First-principles data

## MgRh₄ [I4/m, tetragonal]
DFT (r2SCAN) results
density of electronic states at ε_F: 0.93 per eV per atom

## Ca2PdGa6 [P-3m1]
DFT (r2SCAN) results
density of electronic states at ε_F: 0.40 per eV per atom

## MgIn4Bi [Cmcm]
DFT (r2SCAN) results
density of electronic states at ε_F: 0.48 per eV per atom

## CaNiIn4 [Pmma]
DFT (r2SCAN) results
density of electronic states at ε_F: 0.37 per eV per atom

## BaPt4B [Pnma]
DFT (r2SCAN) results
density of electronic states at ε_F: 0.24 per eV per atom

## Ru7IrO16 [Immm]
DFT (r2SCAN) results
density of electronic states at ε_F: 0.35 per eV per atom

## La₅AgBi₃ [P6₃/mcm, hexagonal]
r2SCAN+rVV10 results
density of electronic states at ε_F: 0.92 per eV per atom

## V2W3Cr [Cmmm]
DFT (r2SCAN) results
density of electronic states at ε_F: 0.46 per eV per atom

## MgPtZn₄ [P6/mmm, hexagonal]
DFT (r2SCAN) results
density of electronic states at ε_F: 0.23 per eV per atom

## Zn₁₁Ga₁₇Al [Cm, monoclinic]
DFT (r2SCAN) results
density of electronic states at ε_F: 0.30 per eV per atom

## Pd₈Au₂Te [C2/m, monoclinic]
DFT (r2SCAN) results
density of electronic states at ε_F: 0.53 per eV per atom

## YIrGa₄ [Pmma, orthorhombic]
DFT (r2SCAN) results
density of electronic states at ε_F: 0.28 per eV per atom

## Pt₃AuZn₈ [I4/mmm, tetragonal]
DFT (r2SCAN) results
density of electronic states at ε_F: 0.30 per eV per atom

## TaCoIrZn [F4̄3m, cubic]
DFT (r2SCAN) results
density of electronic states at ε_F: 0.31 per eV per atom

## La₄Rh₃Si [Pmm2, orthorhombic]
DFT (r2SCAN) results
density of electronic states at ε_F: 0.56 per eV per atom

## Ca₂Sb₃ [Pnna, orthorhombic]
r2SCAN+rVV10 results
density of electronic states at ε_F: 0.20 per eV per atom

## Sr₃Rh₃Zn [Cmcm, orthorhombic]
DFT (r2SCAN) results
density of electronic states at ε_F: 0.44 per eV per atom

## Sb₃Se₄ [C2/m, monoclinic]
r2SCAN+rVV10 results
density of electronic states at ε_F: 0.19 per eV per atom

## Sr₂Au₃In [Fmmm, orthorhombic]
DFT (r2SCAN) results
density of electronic states at ε_F: 0.59 per eV per atom

## KBaHg4 [Imm2]
DFT (r2SCAN) results
density of electronic states at ε_F: 0.66 per eV per atom

## Sr₁₂Pd₆Bi [Im3̄, cubic]
DFT (r2SCAN) results
density of electronic states at ε_F: 0.60 per eV per atom

## Pd8GaTe2 [C2/m]
DFT (r2SCAN) results
density of electronic states at ε_F: 0.37 per eV per atom

## LaRhIrSnP [P4/nmm]
DFT (r2SCAN) results
density of electronic states at ε_F: 0.38 per eV per atom

## Ca2Ni2GaC [Immm]
DFT (r2SCAN) results
density of electronic states at ε_F: 0.40 per eV per atom